| Compound | Symmetry | Case | Theory | Remark | Result |
|---|---|---|---|---|---|
| HfTe | - | film, in (11-20) orientation,, about 7 Å thick | rMS-RPBEl | - | ionization potential (IP) 3.55 eV |
| Rb4Au2O(010) surface | No. 12 | 4.3 Å film | r²SCAN+D3(BJ) | - | ionization potential (IP) 2.29 eV |
| Ag2Cu3 | P4/nmm | (001) surface, 16.4 Å film | HSE06 | - | theoretical band gap Eg 0.00 eV |
| Ba5Se4Te(100) surface | No. 71 | 9.4 Å film | BEEF-vdW | - | ionization potential (IP) 4.24 eV |
| Ag5Sn | No. 12 | - | mTASK | - | near-Fermi-level density of states (DOS, window half-width ≈ 0.4 eV) 0.232 states/eV per atom |
| MnTiF6 | Fm-3m | (001) surface, 7.9 Å film | HSE06 | - | net magnetic moment μ 0.62 μB/atom |
| Nb2CSe2 | No. 164 | ultrathin sheet, 2 layers | LDA | - | work function 5.34 eV |
| LiOsCl6 | C2/m | neutral Cl-on-Li antisite, 32-atom cell, from the pure elements | rVV10 | - | formation energy E_f 4.37 eV |
| Pt2In3 | No. 164 | Au_Pt center, 1 in 18 | HSE06 | - | near-Fermi-level density of states (DOS, window half-width ≈ 0.4 eV) 0.185 states/eV per atom |
| In2Ga2Al3As7 | No. 8 | Cd_Al center (site 3 of 3), 1 in 9 | r²SCAN+D4+SOC | doubtful: it includes the strain energy of another functional's geometry | substitution energy 1.45 eV |
| MgTiTa2O8 | C2 | neutral O vacancy (next to 2 Ta and 1 Ti), 48-atom cell, from the pure elements | HSE06 | - | formation energy E_f 5.44 eV |
| In5GaSb6 | No. 25 | Te_Sb center (site 3 of 4), 1 in 12 | HSE06 | - | theoretical gap between the highest occupied and lowest unoccupied levels 0.000 eV |
| NiWO4(001) surface | No. 14 | 10.0 Å film | HSEsol | - | net magnetic moment μ 0.33 μB/atom |
| Rb3RhH6(110) surface | No. 225 | 12.2 Å film | optB86b-vdW | - | ionization potential (IP) 3.62 eV |
| In5Al | No. 65 | neutral Va_In center (site 2 of 3), 36-atom cell | HSE06 | - | near-Fermi-level density of states (DOS, window half-width ≈ 0.4 eV) 0.404 states/eV per atom |
| wurtzite GaP | No. 186 | Se_Ga center, 4.17% Se | mBEEF | - | total spin moment ms of the cell 1 μ_B; largest single-site spin moment (m_max) 0.223 μ_B |
| Pb6S2Se3Te | No. 156 | Sb_Se center (site 1 of 3), 1 in 12 | r2SCAN | - | theoretical max. energy gap near EF 0.542 eV; theoretical gap between the highest occupied and lowest unoccupied levels 0.000 eV |
| CoPtPdCu | No. 99 | Li_Cu center, 1 in 8 | PBEsol+DMFT | - | max. long-lived d moment (PM state) 1.813 μ_B; instantaneous d-shell moment (maximum over sites) 1.974 μ_B |
| Ba2AlNbO6 | P4/mmm | neutral O vacancy (next to 2 Al), 40-atom cell, from the pure elements | PBEsol | - | formation energy E_f 4.42 eV |
| Tl2InBiBr6 | No. 146 | Cl_Br center (site 2 of 2), 1 in 18 | PET-OMAD-S (machine-learned potential) | - | substitution energy -0.20 eV |
| Pd5Se | C2/m | (010) surface, 4.3 Å film | r2SCAN | - | work function 4.89 eV |
| Ti8In2C3N3 | No. 164 | Al_In center, 25% Al | r²SCAN+D3(BJ)-ATM | - | near-Fermi-level density of states (DOS, window half-width ≈ 0.4 eV) 0.324 states/eV per atom |
| RhGeTe | No. 61 | - | HSE06 | - | theoretical band gap Eg 0.70 eV |
| Nb2V2CN3 | P3m1 | - | SevenNet-l3i5 (machine-learned potential) | - | K0 315 GPa |
| Sc3RuPt2 | P4/mmm | - | PET-OMAD-S (machine-learned potential) | - | volume per atom 16.7 A^3/atom |
| InAl3N2P2(11-20) surface | No. 156 | 8.8 Å film | HSE06 | - | theoretical band gap Eg 1.16 eV |
| TiVInC(11-20) surface | No. 186 | 7.6 Å film | MACE-MPA-0 (machine-learned potential) | - | surface energy per unit area 2.05 J/m² |
| Cs3TaO4 | I-42m | (100) surface, 15.3 Å film | HSE06 | - | theoretical smallest direct gap 3.895 eV |
| CuGeAsSe | R3m | - | PBEsol | - | ΔHf -0.13 eV per atom |
| Sc3As2Te | No. 139 | neutral Sc_i center, 30-atom cell, from the pure elements | LDA | doubtful: it includes the strain energy of another functional's geometry | formation energy E_f 2.40 eV |
| RbAgS3(001) surface | No. 15 | 14.0 Å film | HISS | - | ionization potential (IP) 5.39 eV |
| Co4PdAl5 | P4/mmm | (101) surface, 5.5 Å film | r²SCAN+rVV10 | - | net magnetic moment μ 0.44 μB/atom |